Crystal & Space group & Case & Functional & Ionization energy [eV] \\
\hline
PbSeO3 & P21/m & (001) surface, 6.4 Å film & PBEsol & 5.92 \\